intermetallic Co2ZnGa5 in No. 84 | DFT-r2SCAN | nearest-neighbour Co–Ga distance 2.31 angstrom | nearest-neighbour Co–Zn distance 2.40 angstrom
PbLaInCl6 (lead lanthanum indium chloride) in No. 163 | r2SCAN+rVV10 | me* (DOS) 14 m_e | electron effective density of states (Nc) at 300 K 1.3e+21 per cm³ | energy offset of the second conduction band from the first 0.00 eV | hole effective mass mh* 2.3 m_e | density of states effective mass of holes 2.9 m_e | NV (300 K) 1.2e+20 per cm³